Calculated properties

When Li2LaAlO4 (I-42m) (+2.4% biaxial strain in the (110) plane, other dimensions held) is calculated with PBE0, the calculated smallest direct gap is 7.241 eV.
We ran rSCAN on CuNaS (F-43m, #216) and found that its formation energy is -0.6 eV/atom.